| crystal | case | theory | remark | result |
|---|---|---|---|---|
| amorphous HfO2 with 6.7 OH per nm², then modified (added HCl: 5.0 per nm²) | recoil ejection of HfCl2 from the surface, outward-normal kick to HfCl2 (4× Hf-O, 1× Hf-Cl surface bonds, Hf at −1.85 Å relative to the highest atom), 1.19 nm² cell area, 0 K, one trajectory, 7.127 eV recoil, fragment comprising the kicked atoms and ligands that remained bound to them, less any that dissociated | r2SCAN molecular dynamics | may be off, as the trajectory didn't conserve energy well; a learned potential made the glass | kinetic energy of the departing fragment along the normal (at 391.3 fs) 0.48 eV; kinetic energy of the departing fragment along the normal (at 488.8 fs) 0.32 eV; kinetic energy of the departing fragment along the normal (at 581.8 fs) 0.55 eV |
| initially bare Si(100), with buckled dimers (p(2×2)), then modified (added F: 16.9 per nm²) | recoil ejection of F from the surface, kick along the outward normal to the F atom, which has 1 F-Si bond to the surface and is outermost, 1.18 nm² cell at 0 K, one trajectory after a recoil of 4.419 eV, the departing fragment being the kicked atoms with any ligands that hung on them, less any that have broken away | r2SCAN molecular dynamics | may be off, as the trajectory didn't conserve energy well | kinetic energy of the departing fragment along the normal (at 241.64 fs) 0.28 eV; kinetic energy of the departing fragment along the normal (at 287.51 fs) 0.03 eV |
| a-SiO2 with OH (reconstructed) + 0.7 HF nm⁻² | recoil ejection of Si(OH)2 from the surface, 16.64 eV recoil of Si(OH)2 as a whole along the outward surface normal, 2 Si-O bonds to the surface, Si 2.52 Å below the highest atom, 1.45 nm² cell, 0 K, single trajectory, departing fragment = kicked atoms plus any ligands still attached, minus any atoms that broke away | r2SCAN molecular dynamics | a learned potential made the glass | kinetic energy of the departing fragment along the normal (at 7.54 fs) 14.39 eV; kinetic energy of the departing fragment along the normal (at 15.09 fs) 11.28 eV; kinetic energy of the departing fragment along the normal (at 24.29 fs) 8.03 eV; kinetic energy of the departing fragment along the normal (at 36.28 fs) 5.40 eV; kinetic energy of the departing fragment along the normal (at 48.28 fs) 4.40 eV; kinetic energy of the departing fragment along the normal (at 63.28 fs) 2.84 eV |
| initially bare Al(111), then modified (added O: 7.3 per nm²) | recoil ejection of AlO from the surface, kick along the outward normal to the group AlO as a whole with ligands that it shared with its neighbours, which has 8 Al-Al, 1 Al-O and 2 O-Al bonds to the surface and whose Al lies 0.70 Å below the highest atom, 0.83 nm² cell at 0 K, one trajectory after a recoil of 11.66 eV, the departing fragment being the kicked atoms with any ligands that hung on them, less any that have broken away | r2SCAN molecular dynamics | - | kinetic energy of the departing fragment along the normal (at 72.67 fs) 1.32 eV; kinetic energy of the departing fragment along the normal (at 96.2 fs) 1.00 eV; kinetic energy of the departing fragment along the normal (at 123.93 fs) 0.39 eV; kinetic energy of the departing fragment along the normal (at 159.97 fs) 0.47 eV |
| monoclinic ZrO2 (-111) slab, initially bare and then modified by exchanging O for 2 Cl (5.3 per nm²) | recoil ejection of ZrCl3 from the surface, 2.031 eV recoil of ZrCl3 as a whole along the outward surface normal, 3 Zr-Cl bonds to the surface, Zr 1.59 Å below the highest atom, 1.33 nm² cell, 0 K, single trajectory, departing fragment = kicked atoms plus any ligands still attached, minus any atoms that broke away | r2SCAN molecular dynamics | may be off, as the trajectory didn't conserve energy well | kinetic energy of the departing fragment along the normal (at 38.04 fs) 1.40 eV; kinetic energy of the departing fragment along the normal (at 98.04 fs) 0.28 eV; kinetic energy of the departing fragment along the normal (at 257.04 fs) 0.11 eV; kinetic energy of the departing fragment along the normal (at 410.03 fs) 0.10 eV |
| clean W(110) surface after addition of 4.7 H/nm² | recoil ejection of WH from the surface, outward-normal kick to the whole WH group incl. shared ligands, 10 W-W, 1 W-H and 2 H-W bonds to the surface, W 1.11 Å below the highest atom, 0.85 nm² cell, 0 K, single trajectory at 11.4 eV recoil, departing fragment = kicked atoms plus ligands still attached, minus any that broke away | r2SCAN molecular dynamics | - | kinetic energy of the departing fragment along the normal (at 164.76 fs) 1.15 eV; kinetic energy of the departing fragment along the normal (at 217.18 fs) 0.69 eV; kinetic energy of the departing fragment along the normal (at 277.25 fs) 0.52 eV |